DFT results

With PBEsol, we obtain for KNaZnTe2 (I-4m2) (remark: doubtful) a relative permittivity εr (electronic contribution, averaged over directions) of 6.696 and a directionally averaged long-wavelength refractive index of 2.588.